compound; space group; theory; calculated minimum vertical gap between the valence and conduction bands [eV]; theoretical density [g/cm^3]; ΔE vs. competing phases [meV per atom]
In2GeSiO6; P-31c; hybrid DFT (HSE06); 3.88; 5.07; 45